Simulation summary

Formula, Symmetry, Theory, Remark, Heat of formation [eV/atom]
NbRu2Pt, P4/mmm, HSE, -, -0.54
KZnAs, P6₃/mmc, r²SCAN+D3(BJ), -, -0.60
BaCaCdTe₃, Cmcm, SevenNet-l3i5 (machine-learned potential), -, -1.29
Pt₂PdSi, Fmmm, LAK, doubtful: it includes the strain energy of another functional's geometry, -0.44
HfZrVN₃, P6̄m2, optB86b-vdW, doubtful: it includes the strain energy of another functional's geometry, -1.58
LaPtGaN, P4/nmm, BEEF-vdW, -, -0.97
Zr₂Mo₂C₃, R3̄m, r²SCAN, -, -0.64
Zr₃In₂Al, P4/mmm, HSE, -, -0.45